Computed values

methyl-terminated amorphous SiO2 with residual OH (2.8 Si-CH3 and 1.4 OH per nm²), a model of SiOCH, reaction Ru(chd)(CO)3 → Ru(chd)(CO)2* + CO (Ru(chd)(CO)3 = tricarbonyl(1,3-cyclohexadiene)ruthenium) at a full inhibitor layer of bis(dimethylamino)dimethylsilane (bound by SiMe2(NMe2)2 + H* → SiC4H12N* + C2H7N; 0.7 per nm²), 1.45 nm² cell, gas at 10 Pa / transition-state theory on HSE06-D3(BJ)//r2SCAN+rVV10 (remark: not checked against measurements; a spectator ligand has slipped on or left its metal; from a constrained structure, not a true saddle; one patch of a glass that a learned potential made; the constraint may raise the top; the slab may have a lower form; the true top may be higher; with estimated vibrations) / log10 of the net rate per site in s⁻¹, ignoring competing reactions (150 °C): -21.1 / log10 of the net rate per site in s⁻¹, ignoring competing reactions (250 °C): -17.4 / log10 of the net rate per site in s⁻¹, ignoring competing reactions (350 °C): -14.8